Relaxed structures from a DFT study of these cases:
- C on O's site with added H near the interface of amorphous HfO2 on amorphous In3GaZn2O8
- C on O's site near the interface of amorphous HfO2 on amorphous In3GaZn2O8

They can include metastable forms and reference structures, such as a clean host or a free molecule. Learned potentials proposed many of the starting structures, and made any amorphous part.

A periodic cell (CGa10Hf40In30O159Zn20, charge -2), relaxed in r2SCAN:
260
Lattice="11 0 0 0 11 0 0 0 26.6804" pbc="T T T"
In 1.65 9.261 0.228
O 4.297 5.709 0.306
O 4.988 0.036 0.522
Ga 0.786 4.079 0.743
O 3.401 8.252 0.678
In 9.573 1.819 0.925
O 10.469 5.395 0.912
Zn 5.013 1.898 1.092
O 0.354 7.785 1.103
O 6.956 5.298 1.426
Zn 6.863 7.393 1.445
O 7.393 9.66 1.447
O 8.809 7.336 1.56
In 9.558 9.388 1.769
O 0.514 2.606 1.898
In 4.8 9.486 1.913
O 0.637 10.215 1.873
In 1.809 0.956 2.02
O 1.89 5.035 1.993
In 3.609 6.488 2.08
Zn 7.17 0.415 2.255
In 8.836 5.261 2.333
O 3.508 2.161 2.411
Ga 0.677 6.449 2.386
O 9.182 0.41 2.469
O 6.378 2.268 2.519
Zn 5.902 4.116 2.478
O 5.319 7.598 2.749
O 9.082 3.195 2.758
O 3.069 10.398 2.905
Zn 2.98 3.793 3.318
O 2.067 7.338 3.252
O 4.552 5.008 3.456
O 5.737 10.687 3.496
O 10.458 5.918 3.661
In 1.475 9.238 3.681
Zn 4.206 0.836 3.803
O 10.205 9.078 3.863
Zn 7.705 2.419 3.999
In 10.929 3.385 3.984
O 0.645 1.265 4.218
O 7.831 5.597 4.231
In 9.889 0.117 4.512
In 5.716 6.562 4.671
In 9.187 7.364 4.684
O 1.802 3.91 4.812
O 7.228 8.088 4.814
O 7.958 0.688 4.96
In 6.59 9.941 5.29
O 3.45 1.347 5.439
O 9.733 3.623 5.645
O 3.781 6.876 5.643
O 7.006 3.07 5.713
O 1.803 9.241 5.72
Ga 8.028 4.635 5.862
In 1.491 1.243 6.201
In 2.558 5.24 6.255
O 4.677 9.702 6.267
O 6.268 5.499 6.379
O 10.648 0.05 6.485
O 9.852 7.969 6.541
Ga 3.312 8.438 6.497
Ga 4.181 0.397 6.865
Zn 5.461 3.572 6.905
Zn 0.307 9.167 6.963
In 7.556 1.398 7.057
O 7.41 10.303 7.159
O 5.478 1.552 7.4
O 8.793 5.366 7.393
O 3.791 4.228 7.527
O 0.954 5.539 7.474
In 10.488 3.987 7.706
O 2.644 0.309 7.838
O 0.821 2.308 7.891
Ga 9.114 7.09 7.947
O 9.01 2.318 8.163
Zn 6.399 6.008 8.218
O 2.815 8.069 8.23
In 10.284 0.555 8.523
O 7.501 7.561 8.74
O 6.34 4.03 8.831
O 0.48 9.738 8.825
Zn 1.435 6.712 8.991
In 6.962 9.691 9.079
O 10.38 7.04 9.284
Zn 5.324 1.266 9.431
Zn 2.071 1.955 9.363
In 2.598 9.794 9.479
O 7.179 0.914 9.564
In 4.299 4.458 9.589
O 4.802 10.337 9.562
O 9.043 9.982 9.705
O 10.007 4.295 9.79
O 5.268 6.395 9.845
O 3.95 2.45 9.897
In 7.939 3.321 9.979
O 2.635 5.649 10.251
Ga 10.494 8.789 10.256
O 10.526 1.136 10.44
O 2.341 0.456 10.725
O 1.344 8.017 10.673
Ga 9.779 5.928 10.809
In 6.999 7.091 11.05
In 3.752 7.216 11.081
O 6.496 9.068 11.082
In 8.511 0.508 11.191
O 1.632 2.997 11.155
O 7.986 5.306 11.198
O 9.146 7.69 11.355
In 10.588 2.99 11.529
Ga 5.05 10.13 11.552
O 3.461 9.144 11.675
Zn 0.775 0.329 11.78
In 3.51 1.942 11.955
C 8.501 2.527 12.039
O 4.035 4.095 12.124
In 1.995 4.8 12.14
O 10.823 9.662 12.055
O 5.379 0.888 12.175
O 10.908 5.383 12.194
O 5.349 6.822 12.562
In 1.389 8.367 12.779
Zn 8.022 4.183 12.94
O 7.918 10.505 12.951
O 10.987 1.41 13.143
O 2.606 6.62 13.228
In 9.17 8.807 13.152
Ga 4.923 5.173 13.286
O 2.671 1.048 13.648
O 5.176 9.879 13.681
Zn 9.184 1.755 13.903
O 6.377 4.281 13.873
O 10.761 7.576 13.936
O 1.186 3.959 13.977
Zn 5.872 8.102 14.019
Hf 6.405 0.432 14.101
O 7.707 7.703 14.051
Hf 10.988 5.625 14.372
Zn 3.398 10.412 14.388
O 9.103 4.857 14.46
Hf 1.089 1.938 14.748
O 2.246 8.824 14.732
O 5.259 1.978 15.097
O 4.291 5.33 15.051
O 8.146 0.706 15.182
Hf 3.172 7.028 15.351
O 10.261 2.59 15.473
Zn 8.275 6.691 15.514
O 0.693 0.116 15.607
O 4.926 8.023 15.733
Hf 5.818 3.941 15.784
O 1.51 5.978 15.844
O 2.499 2.361 16.238
O 6.038 10.782 16.164
O 10.027 6.018 16.334
O 7.484 2.886 16.422
Hf 9.219 3.989 16.441
O 6.988 5.462 16.441
O 3.321 10.634 16.415
Hf 1.439 9.758 16.698
Hf 4.403 1.249 16.809
O 7.672 7.964 17.052
Hf 7.885 0.932 17.151
O 2.6 7.806 17.348
Hf 5.881 9.002 17.268
O 4.628 3.487 17.39
O 10.897 8.311 17.359
O 0.178 4.097 17.565
Hf 0.647 6.404 17.646
O 9.571 10.689 17.595
Hf 2.079 3.301 17.908
O 6.009 1.325 18.252
O 9.277 2.058 18.253
O 8.667 4.664 18.279
Hf 9.114 8.828 18.288
Hf 7.096 6.046 18.383
O 5.355 7.342 18.428
O 7.325 10.084 18.504
O 1.444 10.604 18.552
O 3.421 1.858 18.686
O 2.218 5.197 18.721
O 4.681 9.811 18.796
O 0.924 2.099 19.062
Hf 10.537 0.535 19.231
Hf 3.554 8.081 19.207
Hf 5.244 2.991 19.414
Hf 10.105 3.651 19.412
O 6.112 4.758 19.44
O 10.706 5.859 19.519
O 8.39 7.211 19.488
O 1.493 7.724 19.779
O 10.156 9.447 19.908
Hf 6.271 0.004 20.122
Hf 2.644 0.567 20.082
O 6.833 2.253 20.491
Hf 1.548 5.772 20.622
O 3.713 6.64 20.62
O 9.925 1.928 20.704
O 4.594 1.064 20.761
O 8.785 4.45 20.778
O 2.994 9.599 20.776
O 0.765 0.129 21.008
O 0.568 3.975 21.007
O 4.315 3.709 21.114
Hf 9.308 6.344 21.145
O 7.991 10.873 21.07
Hf 0.73 9.056 21.225
O 2.349 1.927 21.645
O 5.846 9.603 21.667
Hf 7.47 3.445 21.933
O 0.109 6.968 21.901
Hf 0.4 2.125 22.047
O 8.01 7.612 22.071
Hf 4.423 5.525 22.179
O 6.433 5.173 22.386
O 2.299 5.667 22.504
Hf 7.951 9.573 22.528
Hf 4.125 2.19 22.649
Hf 4.04 9.21 22.63
O 10.091 9.385 22.728
O 1.995 8.58 22.845
O 8.888 5.418 23.083
O 4.014 0.126 23.167
O 6.16 2.332 23.211
O 4.825 7.348 23.25
O 8.809 2.651 23.273
O 4.044 4.09 23.599
O 0.583 0.655 23.696
O 0.385 3.232 23.787
Hf 7.259 6.595 23.789
Hf 1.347 6.887 23.796
O 8.497 10.918 24.174
O 7.194 8.618 24.291
Hf 9.685 4.22 24.53
O 3.184 1.943 24.606
Hf 10.401 10.227 24.576
Hf 7.47 1.715 24.675
O 3.815 9.217 24.824
O 6.062 0.202 24.915
O 10.935 5.904 24.905
O 5.762 5.805 25.005
O 2.793 6.304 25.027
O 0.528 8.51 25.199
Hf 4.059 0.171 25.273
Hf 1.101 1.883 25.264
O 8.021 3.505 25.511
O 8.395 6.231 25.487
Hf 3.806 4.275 25.569
Hf 4.476 7.363 25.565
Hf 7.228 9.873 26.041
O 10.744 0.557 26.132
O 10.558 3.123 26.186
O 9.233 9.14 26.168
O 5.268 3.13 26.325
O 2.105 3.518 26.279
Zn 6.721 4.679 26.304
Hf 10.003 7.116 26.321
O 2.304 0.315 26.482
O 7.876 0.949 26.619
O 5.967 8.306 26.613

A periodic cell (CGa10Hf40In30O159Zn20, charge +3, net moment 1 μB), relaxed in r2SCAN:
260
Lattice="11 0 0 0 11 0 0 0 26.6804" pbc="T T T"
In 1.721 9.255 0.246
O 4.352 5.751 0.334
O 5.066 0.017 0.517
Ga 0.842 4.081 0.733
O 3.468 8.273 0.738
In 9.635 1.827 0.927
O 10.513 5.391 0.898
Zn 5.056 1.881 1.081
O 0.409 7.785 1.129
O 6.999 5.31 1.422
Zn 6.911 7.399 1.416
O 7.419 9.652 1.478
O 8.86 7.342 1.609
In 9.625 9.39 1.773
O 0.605 2.607 1.909
O 0.716 10.213 1.899
In 1.905 0.948 1.979
O 1.949 5.06 1.962
In 4.86 9.523 1.962
In 3.649 6.525 2.105
Zn 7.22 0.429 2.233
In 8.885 5.244 2.307
O 9.25 0.402 2.447
O 3.586 2.152 2.45
Zn 5.9 4.133 2.435
Ga 0.73 6.447 2.4
O 6.432 2.291 2.472
O 9.166 3.189 2.739
O 5.384 7.625 2.752
O 3.141 10.42 2.976
Zn 3.02 3.811 3.253
O 2.103 7.315 3.339
O 4.589 5.039 3.474
O 5.79 10.726 3.539
O 10.51 5.884 3.654
In 1.545 9.24 3.682
Zn 4.251 0.874 3.877
Zn 7.749 2.452 3.9
In 0.018 3.367 3.942
O 10.287 9.089 3.891
O 7.898 5.614 4.218
O 0.753 1.251 4.259
In 9.98 0.139 4.457
In 5.772 6.601 4.618
In 9.238 7.37 4.591
O 1.855 3.959 4.761
O 8.029 0.693 4.858
O 7.297 8.09 4.88
In 6.648 9.941 5.281
O 3.623 1.317 5.606
O 7.028 3.102 5.627
O 9.768 3.595 5.601
O 3.853 6.988 5.684
Ga 8.061 4.65 5.818
O 1.853 9.436 5.774
In 2.632 5.32 6.11
In 1.629 0.942 6.184
O 6.317 5.538 6.32
O 10.628 0.04 6.507
O 9.92 7.819 6.516
Ga 3.354 8.543 6.527
O 4.826 9.702 6.463
In 7.72 1.434 6.804
Zn 5.472 3.591 6.828
Zn 0.227 9.166 6.913
Ga 4.418 0.432 7.053
O 7.529 10.367 7.156
O 3.789 4.259 7.442
O 1.028 5.52 7.398
O 5.726 1.626 7.527
In 10.69 3.916 7.49
O 8.808 5.169 7.495
O 2.82 0.232 7.939
O 0.881 2.169 7.901
Ga 9.181 6.937 7.899
O 9.059 2.266 8.118
Zn 6.196 6.162 8.084
O 2.782 8.09 8.242
In 10.37 0.631 8.578
O 6.243 4.189 8.717
O 7.577 7.454 8.726
O 0.413 9.778 8.842
Zn 1.471 6.686 8.903
In 7.035 9.516 8.965
Zn 2.343 1.869 9.161
O 10.444 7.063 9.26
In 8.083 3.727 9.418
In 4.23 4.503 9.497
In 2.51 9.737 9.524
Zn 5.765 1.59 9.553
O 5.377 10.668 9.598
O 10.124 4.365 9.657
O 8.976 10.138 9.684
O 4.074 2.468 9.842
O 5.248 6.459 9.806
O 2.603 5.695 10.257
Ga 10.467 8.843 10.254
O 7.399 2.064 10.496
O 2.312 0.482 10.63
O 10.412 1.211 10.687
Ga 9.881 6.02 10.79
O 1.268 8.142 10.768
In 6.996 6.978 11.005
O 1.754 3.004 11.121
In 3.754 7.207 11.138
O 6.664 9.001 11.11
In 8.467 0.479 11.218
In 10.762 3.202 11.229
O 8.123 5.177 11.192
O 9.156 7.71 11.304
O 3.651 9.211 11.347
Ga 5.247 10.162 11.478
Zn 0.868 0.335 11.849
In 3.542 1.908 11.856
O 4.059 4.047 12.105
O 10.95 5.325 12.133
O 10.705 9.799 12.129
In 2.083 4.785 12.184
O 5.34 0.891 12.276
O 5.392 6.729 12.524
In 1.209 8.323 12.839
C 9.362 2.506 12.908
Zn 8.067 4.142 12.901
O 7.878 10.663 12.981
In 9.03 8.832 13.114
Ga 5.021 5.065 13.25
O 2.579 6.616 13.169
O 2.238 0.907 13.357
O 9.98 1.63 13.445
O 5.124 9.84 13.655
O 6.431 4.058 13.782
O 1.091 3.791 13.91
O 10.596 7.487 13.88
O 7.671 7.628 14.018
Zn 5.828 8.052 13.974
Hf 6.29 0.404 14.234
Zn 3.292 10.367 14.264
O 9.242 4.473 14.427
Hf 10.946 5.569 14.386
O 2.223 8.741 14.637
Hf 1.152 1.971 14.818
O 4.302 5.27 14.962
O 5.123 1.932 15.078
Hf 3.126 6.971 15.325
O 0.57 10.864 15.331
O 7.992 0.378 15.441
Zn 9.826 0.371 15.607
Zn 8.244 6.731 15.579
O 4.873 7.958 15.669
O 10.45 2.302 15.813
Hf 5.779 3.892 15.777
O 1.46 5.878 15.791
O 2.437 2.418 16.195
O 9.955 5.937 16.229
O 3.076 10.76 16.204
O 5.775 10.773 16.195
O 7.438 2.785 16.375
O 6.918 5.446 16.374
Hf 9.225 3.833 16.477
Hf 1.435 9.656 16.742
Hf 4.311 1.202 16.864
O 7.62 7.973 17.02
O 2.465 7.828 17.222
Hf 5.779 8.936 17.2
O 4.625 3.403 17.339
Hf 7.681 0.943 17.375
O 10.778 8.286 17.366
O 0.115 4.124 17.581
O 9.48 10.712 17.581
Hf 0.611 6.4 17.655
Hf 2 3.338 17.934
O 8.606 4.657 18.203
O 5.884 1.278 18.34
O 9.177 2.081 18.263
Hf 7.048 6.033 18.348
Hf 9.019 8.811 18.334
O 5.302 7.402 18.436
O 4.454 9.912 18.507
O 7.216 10.054 18.521
O 1.282 10.669 18.46
O 3.318 1.881 18.664
O 2.167 5.196 18.697
O 0.855 2.146 19.102
Hf 10.459 0.581 19.248
O 5.954 4.827 19.329
Hf 3.626 8.159 19.446
Hf 5.209 3.018 19.471
Hf 10.032 3.691 19.457
O 10.667 5.887 19.485
O 8.339 7.206 19.468
O 1.503 7.739 19.731
O 9.995 9.53 19.96
Hf 2.485 0.683 20.111
Hf 5.869 10.701 20.058
O 6.809 2.456 20.496
O 4.495 1.047 20.727
O 9.807 1.955 20.706
O 8.688 4.521 20.718
Hf 1.518 5.795 20.651
O 3.618 6.554 20.66
O 2.702 9.727 20.755
O 5.049 9.025 20.905
O 0.614 0.195 20.996
O 0.474 4.005 21.023
O 4.261 3.7 21.147
Hf 9.279 6.361 21.152
Hf 0.689 9.082 21.198
O 7.3 10.662 21.39
O 2.278 1.935 21.719
O 0.094 6.994 21.857
Hf 7.48 3.487 22.002
Hf 0.296 2.15 22.104
O 8.013 7.622 22.082
Hf 4.389 5.499 22.249
O 6.403 5.205 22.386
O 2.241 5.641 22.541
Hf 3.879 9.143 22.628
Hf 4.139 2.155 22.666
Hf 8.189 9.535 22.673
O 1.94 8.572 22.825
O 10.207 9.405 22.777
O 4.197 0.038 23.116
O 8.859 5.375 23.075
O 6.183 2.362 23.249
O 8.902 2.616 23.269
O 4.78 7.378 23.279
O 4.024 4.053 23.635
O 0.595 0.676 23.715
O 0.44 3.259 23.815
Hf 7.261 6.589 23.81
Hf 1.349 6.867 23.845
O 7.269 8.646 24.268
O 8.613 10.922 24.251
Hf 9.723 4.207 24.544
O 3.207 1.83 24.555
Hf 7.52 1.704 24.68
Hf 10.503 10.247 24.683
O 6.132 0.187 24.921
O 10.927 5.908 24.903
O 3.724 9.205 24.865
O 5.752 5.798 24.993
O 2.799 6.307 25.063
O 0.577 8.498 25.237
Hf 4.128 0.126 25.27
Hf 1.179 1.89 25.268
O 8.046 3.507 25.49
O 8.405 6.261 25.497
Hf 3.861 4.32 25.609
Hf 4.487 7.386 25.601
Hf 7.282 9.891 26.079
O 10.849 0.555 26.193
O 10.606 3.12 26.194
O 9.287 9.145 26.215
O 2.178 3.498 26.285
Zn 6.761 4.687 26.299
O 5.294 3.149 26.351
Hf 10.034 7.111 26.353
O 2.389 0.319 26.516
O 7.927 0.958 26.641
O 6.037 8.297 26.56

A periodic cell (CGa10Hf40In30O159Zn20, charge +2), relaxed in r2SCAN:
260
Lattice="11 0 0 0 11 0 0 0 26.6804" pbc="T T T"
In 1.728 9.247 0.239
O 4.367 5.748 0.33
O 5.068 0.016 0.509
Ga 0.849 4.076 0.729
O 3.477 8.271 0.733
In 9.646 1.823 0.922
O 10.523 5.393 0.905
Zn 5.062 1.877 1.065
O 0.416 7.787 1.133
O 7.015 5.307 1.42
Zn 6.922 7.395 1.399
O 7.417 9.658 1.474
O 8.867 7.347 1.619
In 9.626 9.398 1.766
In 1.914 0.95 1.941
O 0.609 2.606 1.914
O 1.961 5.066 1.947
O 0.715 10.22 1.89
In 4.875 9.522 1.952
In 3.655 6.529 2.095
Zn 7.216 0.429 2.237
In 8.897 5.25 2.312
O 3.591 2.15 2.437
Zn 5.889 4.138 2.41
Ga 0.738 6.445 2.4
O 9.244 0.41 2.451
O 6.438 2.298 2.453
O 5.395 7.622 2.74
O 9.176 3.199 2.77
O 3.139 10.417 2.951
Zn 3.02 3.809 3.234
O 2.11 7.319 3.341
O 4.595 5.042 3.474
O 5.783 10.729 3.549
O 10.522 5.893 3.661
In 1.543 9.249 3.676
Zn 4.227 0.86 3.873
Zn 7.732 2.464 3.891
O 10.289 9.105 3.886
In 0.008 3.37 3.979
O 7.923 5.632 4.227
O 0.715 1.276 4.296
In 9.961 0.145 4.469
In 5.79 6.618 4.607
In 9.244 7.39 4.585
O 1.855 3.987 4.734
O 8.01 0.711 4.862
O 7.304 8.122 4.858
In 6.641 9.957 5.312
O 3.55 1.323 5.576
O 7.033 3.143 5.61
O 9.792 3.62 5.68
O 3.873 7.02 5.675
Ga 8.101 4.667 5.825
O 1.839 9.448 5.766
In 2.626 5.361 6.067
In 1.577 0.973 6.233
O 6.362 5.588 6.323
O 4.802 9.739 6.449
O 10.581 0.051 6.529
O 9.923 7.837 6.508
Ga 3.344 8.564 6.525
In 7.682 1.463 6.799
Zn 5.467 3.648 6.778
Zn 0.233 9.18 6.929
Ga 4.345 0.458 7.019
O 7.531 10.395 7.188
O 3.791 4.312 7.394
O 1.042 5.559 7.373
O 5.669 1.649 7.455
O 8.833 5.206 7.53
In 10.741 3.952 7.585
O 0.838 2.175 7.909
Ga 9.18 7 7.915
O 2.795 0.27 7.977
Zn 6.14 6.239 8.062
O 8.884 2.259 8.236
O 2.775 8.122 8.233
In 10.271 0.625 8.591
O 6.208 4.149 8.658
O 7.569 7.502 8.699
O 0.399 9.769 8.835
Zn 1.483 6.713 8.887
In 7.115 9.58 9.048
Zn 2.145 1.918 9.349
In 8.123 3.982 9.288
O 10.467 7.037 9.255
Zn 5.633 1.646 9.429
In 4.213 4.521 9.461
In 2.478 9.769 9.542
O 5.505 10.771 9.672
O 10.187 4.27 9.761
O 5.234 6.46 9.771
O 9.015 10.139 9.787
O 3.988 2.5 9.854
O 2.592 5.699 10.231
Ga 10.486 8.818 10.269
O 10.466 1.286 10.546
O 2.305 0.47 10.724
O 7.118 2.522 10.683
Ga 9.9 5.956 10.786
O 1.296 8.153 10.78
In 6.989 6.977 11.014
O 8.105 5.238 11.069
In 3.745 7.207 11.139
O 6.691 8.986 11.128
O 1.663 2.968 11.206
O 9.213 7.668 11.303
O 3.716 9.219 11.255
Ga 5.299 10.17 11.513
In 8.933 0.26 11.63
C 7.888 2.22 11.614
In 10.617 3.084 11.604
In 3.579 1.914 11.91
Zn 0.877 0.434 11.985
O 4.073 4.049 12.087
In 2.076 4.78 12.143
O 10.665 9.79 12.097
O 10.916 5.272 12.18
O 5.422 0.903 12.328
O 5.37 6.707 12.489
In 1.242 8.35 12.842
Zn 8.168 3.878 12.896
O 10.615 1.486 13.15
O 2.584 6.628 13.137
Ga 5.074 5.036 13.233
In 9.057 8.583 13.194
O 7.983 10.374 13.251
O 2.473 0.914 13.468
O 5.146 9.774 13.601
O 6.49 4.048 13.79
O 1.179 3.86 13.932
O 10.682 7.463 13.912
O 7.634 7.36 13.96
Zn 5.852 7.997 13.968
Hf 6.304 0.346 14.256
Zn 3.36 10.343 14.309
O 9.223 4.465 14.398
Hf 10.957 5.52 14.398
O 2.229 8.744 14.641
Hf 1.131 1.978 14.713
Zn 9.762 0.618 14.863
O 4.317 5.261 14.931
O 5.17 1.904 15.111
Hf 3.134 6.959 15.317
O 0.471 10.87 15.335
O 8.001 0.571 15.42
Zn 8.214 6.625 15.596
O 10.441 2.357 15.727
O 4.882 7.935 15.659
Hf 5.779 3.874 15.781
O 1.48 5.869 15.805
O 5.776 10.691 16.141
O 2.427 2.355 16.193
O 9.968 5.908 16.227
O 3.071 10.708 16.242
O 7.441 2.844 16.448
O 6.849 5.454 16.423
Hf 9.251 3.822 16.466
Hf 1.357 9.688 16.692
Hf 4.301 1.169 16.848
O 7.644 7.956 16.997
O 2.465 7.816 17.227
Hf 5.799 8.901 17.199
O 4.596 3.411 17.344
Hf 7.768 0.955 17.366
O 10.779 8.268 17.358
O 0.142 4.113 17.584
O 9.465 10.7 17.642
Hf 0.642 6.4 17.651
Hf 2.031 3.316 17.896
O 9.238 2.104 18.238
O 8.629 4.668 18.213
O 5.91 1.258 18.295
Hf 9.026 8.811 18.322
Hf 7.053 6.004 18.377
O 5.299 7.374 18.435
O 4.469 9.895 18.502
O 7.206 10.023 18.505
O 1.28 10.659 18.457
O 3.342 1.854 18.656
O 2.185 5.183 18.702
O 0.892 2.139 19.108
Hf 10.483 0.568 19.221
Hf 5.217 2.981 19.443
Hf 10.063 3.693 19.442
O 5.971 4.793 19.371
Hf 3.611 8.15 19.399
O 10.684 5.878 19.494
O 8.337 7.201 19.478
O 1.501 7.721 19.723
O 10.014 9.489 19.974
Hf 5.887 10.688 20.03
Hf 2.491 0.669 20.093
O 6.827 2.41 20.471
Hf 1.534 5.78 20.639
O 4.51 1.037 20.713
O 9.82 1.948 20.693
O 8.715 4.512 20.731
O 3.626 6.563 20.657
O 2.71 9.71 20.738
O 5.065 9.022 20.894
O 0.625 0.184 20.994
O 0.493 3.993 21.031
O 4.281 3.678 21.138
Hf 9.294 6.36 21.138
Hf 0.697 9.071 21.185
O 7.317 10.649 21.375
O 2.293 1.919 21.713
O 0.109 6.983 21.866
Hf 7.483 3.462 21.964
Hf 0.309 2.139 22.078
O 8.021 7.617 22.081
Hf 4.408 5.484 22.218
O 6.423 5.19 22.381
O 2.263 5.628 22.535
Hf 4.148 2.143 22.648
Hf 3.898 9.127 22.597
Hf 8.202 9.528 22.66
O 1.958 8.561 22.821
O 10.219 9.397 22.782
O 4.205 0.024 23.105
O 8.882 5.391 23.084
O 6.193 2.348 23.236
O 8.901 2.615 23.255
O 4.798 7.364 23.271
O 4.042 4.046 23.625
O 0.606 0.667 23.711
O 0.443 3.247 23.807
Hf 7.274 6.584 23.798
Hf 1.361 6.857 23.824
O 8.621 10.92 24.247
O 7.28 8.645 24.264
O 3.215 1.823 24.546
Hf 9.733 4.204 24.526
Hf 7.53 1.705 24.666
Hf 10.513 10.243 24.675
O 6.14 0.187 24.916
O 10.942 5.902 24.906
O 3.737 9.195 24.858
O 5.767 5.793 24.99
O 2.811 6.3 25.059
O 0.583 8.493 25.236
Hf 4.136 0.115 25.25
Hf 1.185 1.891 25.252
O 8.06 3.505 25.483
O 8.411 6.272 25.505
Hf 3.87 4.321 25.594
Hf 4.499 7.38 25.584
Hf 7.291 9.892 26.067
O 10.857 0.561 26.188
O 10.616 3.125 26.194
O 9.297 9.146 26.218
O 5.305 3.156 26.349
O 2.19 3.491 26.282
Zn 6.778 4.688 26.292
Hf 10.047 7.107 26.347
O 2.396 0.308 26.504
O 7.937 0.959 26.634
O 6.044 8.298 26.555
